First-principles data

- In-Zn-O in the amorphous phase (In:Zn at. ratio 1:5), Zn atom (bonded to 4 O; 3.73 Å from the defect) at an O vacancy (charge 0; the missing O was bonded to 1 In and 3 Zn; nearest metals Zn at 1.5 Å, Zn at 2.0 Å, Zn at 2.4 Å, In at 2.5 Å and Zn at 3.1 Å): LAK on r²SCAN geometries (remark: such values missed their lab check; a learned potential made the glass) ⁶⁷Zn quadrupolar coupling constant C_Q 13.2 MHz
- In-Ga-Zn oxide (amorphous, 1:3:6 metal atomic ratio), Zn atom (bonded to 4 O at 1.92 to 2.05 Å) (the lower in coupling of 2 such), no defects, quench #7: r²SCAN with semicore states (remark: such values missed their lab check; a learned potential made the glass; the sign means little, as η is near 1) ⁶⁷Zn quadrupolar coupling constant C_Q 21.8 MHz